First-principles data

With RPBE//rev-vdW-DF2, we obtain for the reaction RuCl2(CO)3(g) + H2O(g) → Ru(s) + 3 CO(g) + 1/2 O2(g) + 2 HCl(g) (remark: this method missed its lab check, putting depositions too far uphill) an electronic reaction energy of 4.42 eV, a reaction free energy with each gas at 1 bar (200 °C) of 1.82 eV, a reaction free energy with each gas at 1 bar (300 °C) of 1.36 eV and a reaction free energy with each gas at 1 bar (400 °C) of 0.90 eV.
Calculations on the reaction MoI4(g) + 2 H2O(g) → Mo(s) + O2(g) + 4 HI(g) with r2SCAN+rVV10//rev-vdW-DF2 (remark: this method missed its lab check, putting depositions too far uphill) yield an electronic reaction energy of 6.32 eV, a reaction free energy with each gas at 1 bar (200 °C) of 4.71 eV, a reaction free energy with each gas at 1 bar (300 °C) of 4.48 eV and a reaction free energy with each gas at 1 bar (400 °C) of 4.24 eV.